DFT results

We ran transition-state theory on r2SCAN+rVV10 on the reaction Si-Si + H2O → Si-OH + H-Si of one molecule with one Si-Si bond in amorphous H₁₂Si₁₀₈ (a-Si:H, 10 at.% H) (at one representative 2.37 Å bond, attacked Si coordinated to 4 Si, leaving Si coordinated to 4 Si at 90°, 96° and 116° to that bond) (remark: not checked against measurements; a learned potential made the glass; some cells of the glass have a lower form; may be several orders of magnitude too high; the highest of 2 saddles; a higher saddle may lie on the way; no tunnelling or back reaction) and found that its log₁₀ of the pseudo-first-order rate constant per bond in s⁻¹, in equilibrium with gas at 1 bar and 25 °C is -40.3.

We ran transition-state theory on r2SCAN+rVV10 on the reaction Si-N + NH3 → Si-NH2 + H-N of one molecule with one Si-N bond in Hf₂Si₂O₅N₂ glass (a single 1.7 Å bond taken as typical, Si under attack has 2 Si–O and 2 Si–N bonds, leaving N bridges 3 Si with angles of 122° and 123° to the attacked bond) (remark: not checked against measurements; a learned potential made the glass; other bonds change too; may be several orders of magnitude too high; the search is unsure in glasses with a metal; rough, as the saddle's unstable mode wasn't resolved; the attacked bond doesn't fully break; a higher saddle may lie on the way; no tunnelling or back reaction) and found that its log₁₀ of the pseudo-first-order rate constant per bond in s⁻¹, in equilibrium with gas at 1 bar and 25 °C is -48.0.

When the reaction P=O + NH3 → P(NH2)-OH of one molecule with one P=O bond in BPSG with an atomic ratio B:P:Si = 3:2:14 (modeled as Si₂₈B₆P₄O₇₅) (at one 1.46 Å bond picked for a low product, with the attacked P bonded to 4 O, and the double bond's O to 1 P) is calculated with transition-state theory on r2SCAN+rVV10 (remark: not checked against measurements; the glass is a bond-switching model; other bonds change too; no tunnelling or back reaction), the log₁₀ of the pseudo-first-order rate constant per bond in s⁻¹, in equilibrium with gas at 1 bar and 400 °C is -11.2 and the log₁₀ of the pseudo-first-order rate constant per bond in s⁻¹, in equilibrium with gas at 1 bar and 900 °C is -3.7.